{"formula": "amorphous Ga-Zn mixed oxide with a molar Ga-to-Zn ratio of 1:5", "case": "O atom (neighbours Ga at 1.83 Å (which has 4 O), Zn at 2.04 Å (4 O), Zn at 2.08 Å (4 O), Zn at 2.23 Å (5 O); 3.88 Å from the defect) at an O vacancy (charge +2; the missing O was bonded to 4 Zn; nearest metals Zn at 1.6 Å, Zn at 1.9 Å, Zn at 2.2 Å, Zn at 2.5 Å and Zn at 3.1 Å)", "xc": "LAK on r²SCAN geometries", "remark": "such values missed their lab check; a learned potential made the glass; includes a lasting rearrangement of the glass; the sign means little, as η is near 1", "electric quadrupole coupling constant C_Q of the O-17 nucleus [MHz]": 2.60, "asymmetry parameter of the nuclear quadrupole interaction": 0.99}
{"formula": "HfSiO4", "sg": "I41/amd", "case": "P on Si's site next to Ti on Hf's site, charge -3, spin 1, about C1 symmetry, nucleus: Ti with 7 O at 2.10 to 2.44 Å, part of the defect and with the most spin", "xc": "DD-PBE0 on HSE06 geometries", "remark": "transition-metal guests' couplings missed their lab check; the orbital term is left out, and may be large", "dipolar hyperfine constant T for ⁴⁷Ti (A∥ = a_iso + 2T) [MHz]": -4.73}
{"formula": "substitutional Cu on Ru sites at the RuAl(110)/TaN(0001) interface (WC-type TaN, Ta-terminated)", "case": "preferred site, area per solute 1.51 nm², surface cell ratio 6:10, relative rotation 24.7°, residual TaN strain 1.6% / -0.5%", "xc": "DFT-r2SCAN", "remark": "an idealized interface, with no sites tried inside the TaN", "shortest Cu-Al distance from the solute [Å]": 2.60, "shortest Cu-Ru distance from the solute [Å]": 2.87, "Cu solute charge from Bader analysis [e]": -0.68, "Voronoi volume of the Cu solute [Å^3]": 13.8}
{"formula": "germanium-doped AlSb (F-43m) with a dopant concentration of 2.7×10²⁰ atoms/cm³ (1.56% of the antimony replaced)", "case": "non-SOC calculation, ordered array of charge-neutral dopants, undoped r2SCAN+rVV10 cell parameters", "xc": "DFT-r2SCAN", "remark": "the same calculation in HSE06 missed its lab check", "optical hole mass with EF shifted rigidly in the undoped host bands to give the same hole count [m₀]": 0.400, "unscreened ħω_p (undoped host, rigid bands, same hole concentration) [eV]": 0.960}
{"formula": "NiAl", "sg": "Pm-3m", "case": "Ca diffusion via vacancies, replacing aluminum, with an aluminum-site vacancy as its partner", "xc": "optB86b-vdW on r²SCAN geometries", "remark": "not checked against measurements; activation energies built on it missed their lab check", "Em (3D) [eV]": 2.14, "highest saddle-point energy for solute jumps, relative to the most stable solute–vacancy pair [eV]": 2.14}
{"formula": "bixbyite In2O3", "sg": "Ia-3", "case": "In-site Sn adjacent to In-site Mg, charge +1, spin 1/2, on the In site with 6 O at a mean 2.18 Å and the In site with 6 O at a mean 2.19 Å, about C1 symmetry, nucleus: In with 6 O at 2.11 to 2.29 Å, 2.29 Å from the atom with the most spin", "xc": "DD-PBE0 on HSE06 geometries", "remark": "the isotropic part lacks core polarization", "A_iso(¹¹⁵In) [MHz]": -58.8, "axial hyperfine parameter b for indium-115 (with A∥ = a + 2b) [MHz]": -2.29}
{"formula": "clean Rh(111)", "case": "band of the symmetric C-H stretch of CH3 bonded to C (the lower in wavenumber of 2 such; one mode per cell) at the reacting site after the step ZnEt2 → ZnEt* + Et*, simulation cell of 1.0 nm²", "xc": "r²SCAN+rVV10", "remark": "such values missed their lab check in r2SCAN+rVV10; the product may have lower forms", "harmonic vibrational wavenumber ν̃ [1/cm]": 2901, "fundamental frequency in the Morse oscillator model [1/cm]": 2759, "harmonic wavenumber ν̃ of the deuterated analogue (D instead of H) [1/cm]": 2087}
{"formula": "one Si atom on a free-standing trigonal-prismatic (1H) MoS2 monolayer with one missing S in each face at the closest possible spacing", "case": "at the TS for diffusion through the layer", "xc": "RPBE-D3(0) on r²SCAN+rVV10 geometries", "remark": "bonds of the sheet break open", "total spin magnetic moment [μB]": 4}
{"formula": "zinc-blende GaP", "case": "Al in an interstitial position, defects of charge +1, ignoring scattering from mobile carriers", "xc": "PBEsol (partly with r²SCAN force constants) + T-matrix and Boltzmann transport", "remark": "the same calculation in r2SCAN missed its lab check on dopants that give free carriers; the defect's scattering is probably a little low; may not be converged in the phonon mesh", "critical defect density nc for a 10% loss of lattice thermal conductivity (LTC) at room temperature [per cm³]": 1.6e+18, "critical defect density nc for a 50% loss of lattice thermal conductivity (LTC) at room temperature [per cm³]": 3.1e+19}
{"formula": "amorphous In-Ga mixed oxide with a molar In-to-Ga ratio of 2:1", "case": "O atom (neighbours In at 2.09 Å (which has 4 O), In at 2.11 Å (6 O), In at 2.29 Å (5 O), In at 2.49 Å (7 O); 2.86 Å from the defect) at an O vacancy holding two H (charge 0; as two H on metals; the missing O was bonded to 2 In and 2 Ga; nearest metals In at 1.9 Å, Ga at 2.1 Å, In at 2.1 Å, Ga at 2.9 Å and Ga at 3.4 Å)", "xc": "HSE06 ΔSCF on r²SCAN geometries", "remark": "not checked against measurements; a learned potential made the glass; includes a lasting rearrangement of the glass", "O 1s binding energy relative to the average for oxygen in the defect-free film [eV]": -0.86}
{"formula": "hydroxylated anatase TiO2(001) at a terminal OH coverage of 4.7 nm⁻²", "case": "surface O atom (bonded to H and Ti, and to Zr of the adsorbate; donating an H bond to O; 0.1 Å below the adsorbate-free surface's top heavy atom) beside reacted Zr(NMe2)4 (turned into C8H26N4Zr (with H2 from the slab, on O)), θ = 0.78 nm⁻²", "xc": "r²SCAN on r²SCAN+rVV10 geometries", "remark": "the real surface's full reconstruction is left out; other products may be lower", "O Bader charge (ground state) [e]": -1.29, "final-state Bader charge of O, including the core-hole charge [e]": -0.83}
{"formula": "alpha-Al2O3", "sg": "R-3c", "case": "Al-site Ga adjacent to Al-site C, charge +3, C1 symmetry, local vibrational mode: the 3rd highest of 3, mostly of atoms other than the defect's C", "xc": "DFT-r2SCAN", "fraction of the mode's kinetic energy on an O atom 1.30 Å from the defect's C (larger fraction of 2 such atoms)": 0.34, "proportion of the vibrational mode's kinetic energy carried by an O neighbour 1.30 Å away from the C of the defect (lesser share of 2 such neighbours)": 0.33, "fraction of the mode's kinetic energy on one O atom 1.29 Å from the defect C atom": 0.33}
{"formula": "monoclinic Ga2O3", "case": "O vacancy defect adjacent to Ga-site Zn, charge +1, on the O site with 3 Ga at 1.84 to 1.94 Å and the Ga site with 4 O at 1.84 to 1.87 Å, atom: Zn with 3 O at 1.84 to 1.86 Å, part of the defect", "xc": "DFT-r2SCAN", "net Bader charge on Zn in the ground state [e]": 1.26}
{"formula": "vacuum-separated ZrO2 (100) slab containing 6 cation planes and constructed from the non-centrosymmetric orthorhombic structure (space group Pca2_1)", "case": "polarization along c, 1×2 supercell of 51 Å², unpassivated, 1 Ca on Zr sites plus 1 V_O, dopants in the central layers", "xc": "r²SCAN+rVV10", "remark": "not checked against measurements; the doped film is only metastable", "mean effective co-ordination number of calcium": 5.7, "average Ca–ligand distance in the first coordination shell [Å]": 2.273, "⟨q_Bader⟩ of Ca [e]": 1.58, "d_min(Ca–V_O) [Å]": 2.03, "mean bond-vector change far from the dopant atoms [Å]": 0.12}
{"formula": "gaseous BMe2(NSi2H6)", "case": "name: (disilylamino)dimethylborane", "xc": "binary-encounter-Bethe (BEB) theory on G0W0 levels//ωB97X-D3(BJ)", "remark": "this method missed its lab check", "peak electron-impact total ionization cross section (TICS) [Å²]": 19.0}
{"formula": "MgO", "sg": "Fm-3m", "case": "Ga on Mg's site next to Sc on Mg's site, charge 0, atom: O with 4 Mg at 1.90 to 2.15 Å, 1 Sc at 2.11 Å and 1 Ga at 2.47 Å, 2.1 Å from the defect", "xc": "PBEsol ΔSCF on r²SCAN geometries", "remark": "such values missed their lab check", "O 1s core-level shift (CLS) referenced to the ideal bulk crystal [eV]": -0.82}
{"formula": "zinc-blende SiGe", "case": "O in an interstitial position adjacent to H in an interstitial position, chemically ordered alloy, total spin moment of 0 μ_B in the +1 charge state and 1 μ_B in the 0 charge state, with the 0 state in a metastable geometry", "xc": "DD-r²SCAN", "remark": "one charge is never the lowest (negative U); depends on the cell's size; from an extrapolated curve; such barriers missed their lab check, and real ones can be far lower", "height of the crossing point above the initial-state minimum in the configuration coordinate diagram, electron capture at q = +1 [eV]": 0.03}
{"formula": "(2×1)-reconstructed Ge(100) surface with each dimer atom capped by one H", "case": "C atom (in C6H18N3Zr; bonded to 3 H and N; one of 6 alike) of the adsorbed product of the step Ge-H* + Zr(NMe2)4 → Ge-Zr(NMe2)3* + HNMe2, θ = 0.78 nm⁻²", "xc": "r²SCAN on r²SCAN+rVV10 geometries", "remark": "the product may have lower forms", "C Bader charge (ground state) [e]": 0.40, "final-state Bader charge of C, including the core-hole charge [e]": -0.76, "gain in QTAIM electron population of the adsorbate due to the core hole (exaggerates the charge transfer)": 0.17, "full span of initial-state C 1s XPS shifts within the set of like atoms (highest − lowest) [eV]": 0.24}
{"formula": "initially clean rutile GeO2(110) with 1.9 O atoms per nm² each replaced by 2 F atoms", "case": "cell area 1.07 nm²", "xc": "r²SCAN+rVV10", "remark": "sensitive to the slab's thickness", "ΔE_vac vs. the unmodified surface (referenced to the potential deep in the slab) [eV]": 0.50}
{"formula": "ZrSi2", "sg": "Cmcm", "case": "Au in an interstitial position", "xc": "PBEsol on r²SCAN geometries", "remark": "not checked against measurements", "solution energy of Au relative to bulk Au [eV]": 1.92}
{"formula": "cristobalite-like GeSe2", "sg": "I-42d", "case": "Ge-site Re", "xc": "r²SCAN+rVV10 with HSE06 band edges", "remark": "such peaks were too low in GaN", "free-to-bound emission peak (radiative electron capture, initial q = +1) [eV]": 1.31}
{"formula": "HfSi2", "sg": "Cmcm", "case": "C49 structure, axes c < a < b, in tension along [100], other stresses relaxed", "xc": "DFT-r2SCAN", "transverse strain along [010] at 1% tensile strain [%]": -0.3, "transverse strain along [010] at 2.5% tensile strain [%]": -0.8, "transverse strain along [010] at 5% tensile strain [%]": -1.5, "transverse strain along [010] at 7.5% tensile strain [%]": -2.0, "transverse strain along [010] at 10% tensile strain [%]": -2.6}
{"formula": "Al(C2H5)(hfac) adsorbed on Al/Cu-terminated η2-CuAl(001) (axes b < c < a)", "case": "hfac: hexafluoroacetylacetonate", "xc": "rev-vdW-DF2", "shortest interfacial Al–Cu bond, adsorbate Al to surface Cu [Å]": 2.38, "shortest Al(adsorbate)–Al(surface) bond length [Å]": 2.89, "shortest interfacial O–Al bond, adsorbate O to surface Al [Å]": 1.90, "shortest interfacial C–Al bond, adsorbate C to surface Al [Å]": 2.17, "d(Al–C) in the adsorbate [Å]": 1.96, "maximum C-C bond length within the adsorbate [Å]": 1.54}
{"formula": "monoclinic (P21/c) HfO2 with Ba on 6.25% of the cation sites and Ta on 12.5% of the cation sites", "case": "stress-free, one quasi-random Hf26Ta4Ba2O64 cell", "xc": "r²SCAN+rVV10", "average clamped static dielectric constant": 20.5, "lowest eigenvalue of the clamped static dielectric tensor": 16.0, "intermediate principal low-frequency dielectric constant at constant strain, ionic plus electronic": 21.2, "largest principal low-frequency dielectric constant, clamped (fixed strain)": 24.4}
{"formula": "hydroxylated (001) surface of monoclinic HfO2 with 7.6 bridging OH groups per nm²", "case": "surface O atom (bonded to 2 Hf, and to Al of the adsorbate; 0.6 Å below the adsorbate-free surface's top heavy atom) beside the adsorbed product of the step O-H* + AlMe2Cl → O-AlMeCl* + CH4, θ = 0.95 nm⁻²", "xc": "PBEsol ΔSCF on r²SCAN+rVV10 geometries", "remark": "its lab check passed, but had no case like this; the product may have lower forms", "BE(O 1s) relative to E_vac of the surface prior to adsorption (single-line experimental calibration) [eV]": 535.34, "oxygen 1s core-electron binding energy shift (ΔCEBE) from the same level in the substrate [eV]": -0.06}
{"formula": "monoclinic ZrO2", "case": "O vacancy defect adjacent to Zr-site Ti, charge +1, spin 1/2, on the O site with 3 Zr at a mean 2.09 Å, about C1 symmetry, nucleus: O with 2 Zr at 2.00 to 2.12 Å and 1 Ti at 2.11 Å, 2.11 Å from the atom with the most spin", "xc": "r²SCAN on HSE06 geometries", "remark": "in a test radical the isotropic part was over 25% off the all-electron value", "¹⁷O isotropic hyperfine coupling constant [MHz]": 2.05, "anisotropic part b of the ¹⁷O hyperfine interaction (A∥ = a_iso + 2b) [MHz]": -2.33}
{"formula": "B substituting for Si at the Σ9 (221)[1-10] symmetric tilt grain boundary in fluorite CoSi2", "case": "0.79 solute atoms per nm²", "xc": "PBEsol + Landauer transport", "remark": "the same calculation in r2SCAN missed its lab check on pure metals' clean boundaries; may not be converged", "added area-specific resistance vs. the undoped boundary [fΩ m²]": -0.030, "RA [fΩ m²]": 1.86, "average reflection probability R [%]": 60.4, "Landauer conductance per unit cross-sectional area [×10¹⁵ S/m²]": 0.3245}
{"formula": "TiSi2", "sg": "Fddd", "case": "Rh diffusion via vacancies, starting from Rh_Si + V_Si, lowest-energy pair with Rh moved to the Ti site, axes a < b < c", "xc": "PBEsol on r²SCAN geometries", "remark": "the same calculation in r2SCAN missed its lab check", "activation energy of diffusion at a fixed vacancy concentration [eV]": 0.23}
{"formula": "IrAl", "sg": "Pm-3m", "case": "Ti diffusion via vacancies, replacing iridium, with an iridium-site vacancy as its partner", "xc": "DFT-r2SCAN", "remark": "this method missed its lab check; the ideal crystal is unstable in this method; an upper bound", "activation energy of diffusion at a fixed vacancy concentration [eV]": 5.08}
{"formula": "vacuum-separated Hf0.5Zr0.5O2 (111) slab containing 5 cation planes and constructed from the non-centrosymmetric orthorhombic structure (space group Pca2_1)", "case": "c-axis polarization, plane-by-plane Hf/Zr alternation, top and bottom each with 4 × (2 F in place of one O) per 45 Å² cell", "xc": "LDA on r²SCAN+rVV10 geometries", "remark": "not checked against measurements; includes the effect of the field from its faces' net charge", "area-normalized excess energy ΔE/2A (average of both faces, relative to the crystal and free HF and H2O at 0 K) [J/m²]": -1.050, "energy measured from bulk monoclinic (P21/c) and reservoirs of free HF and H2O at 0 K [meV per cation]": -254.3}
{"formula": "F_i near the a-HfO2/a-InGaZn4O7 interface", "case": "4.6 Å into the amorphous HfO2 from interface 1, bonded to 2 Hf at charge +1, bonded to 3 Hf at charge -1, Fermi level at the VBM of amorphous InGaZn4O7, against F2 molecules", "xc": "HISS", "remark": "one site in one model; includes a wider rearrangement of the stack; not checked against measurements", "E_form(q = 0) [eV]": -1.50}
{"formula": "Co diffusion along the Σ13 (431)[-111] symmetric tilt grain boundary in fcc Cu", "xc": "RPBE", "remark": "the same calculation in r2SCAN missed its lab check", "activation energy for diffusion along [-111] (including any defect formation energy) [eV]": 1.24, "activation energy for diffusion along [2-57] (including any defect formation energy) [eV]": 1.24}